Computed values

crystal; symmetry; method; constant-volume specific heat (Cv, 298 K) [kJ/(kg K)]
α-PbCl2-type MnF₂; -; r2SCAN+U; 0.706
Ba5Au2O8; I4/mmm; r2SCAN; 0.268
dolomite-type BaTi(BO₃)₂; R-3; r2SCAN; 0.532
BaCuTeO₆; P312; r2SCAN; 0.403
scheelite-type EuVO₄; -; r2SCAN; 0.422
Cu₄HfSe₄; I-42m; r2SCAN; 0.287
NaSn(C₂O₄)F·H₂O; P-1; r2SCAN+rVV10; 0.704
RbLaO₂; R-3m; r2SCAN; 0.353